Simulation summary

K2HgTe2 (space group I-42d), (101) surface plane | r2SCAN+rVV10 | E_surf: 0.34 J m⁻²
Cs4SiTe4 (space group P-43m), (310) surface plane | r2SCAN+rVV10 | E_surf: 0.14 J m⁻²
ThTe2I2 (space group P-1), (001) surface | r2SCAN+rVV10 | E_surf: 0.11 J m⁻²
Ti2MoFe4Sn (space group P4/mmm), (113) surface plane | r²SCAN | E_surf: 2.08 J m⁻²
SmS (space group Fm-3m), (100) surface plane | r²SCAN | E_surf: 0.65 J m⁻²
MoFeSi (space group Pnma), (112) surface plane | r²SCAN | E_surf: 2.20 J m⁻²
BiRh2O6 (space group Pnnm), (111) surface | r²SCAN | E_surf: 1.20 J m⁻²
ZnGaAlAs2S (space group P3m1), (11-22) surface plane | r²SCAN | E_surf: 0.88 J m⁻²
hexagonal Mn3Sn, (21-30) surface plane | r²SCAN | E_surf: 1.21 J m⁻²
Pt2ThO4 (space group I41/a), (112) surface | r²SCAN (remark: may be polar) | E_surf: 1.30 J m⁻²
ZrTiO4 (space group P2/c), (110) surface plane | r²SCAN | E_surf: 0.83 J m⁻²
Na3FeAs2 (space group Ibam), (010) surface plane | r²SCAN | E_surf: 0.32 J m⁻²
MoFe2B4 (space group Immm), (150) surface | r²SCAN | E_surf: 2.26 J m⁻²
TaV2Mo2C3 (space group I4/mmm), (114) surface | PBEsol | E_surf: 2.54 J m⁻²
Be15Al4O21 (space group P31m), (11-21) surface plane | r²SCAN (remark: may be polar) | E_surf: 1.81 J m⁻²
CuV8O20 (space group Amm2), (001) surface | r²SCAN (remark: may be polar) | E_surf: 0.21 J m⁻²